Q: What does r2SCAN+rVV10 give for cubic IN9Rb4 (space group Im-3, no. 204)?
A: The theoretical density is 3.32 g cm⁻³, the energy above the lowest-energy combination of other phases is 13 meV atom⁻¹ and the atomization energy per atom is 3.86 eV/atom.

Q: What does r²SCAN give for Th2Pb (space group I4/mcm)?
A: The theoretical density is 11.54 g cm⁻³, the energy above the lowest-energy combination of other phases is 16 meV atom⁻¹, the atomization energy per atom is 5.26 eV/atom and the density of states at the Fermi level is 0.72 per eV per atom.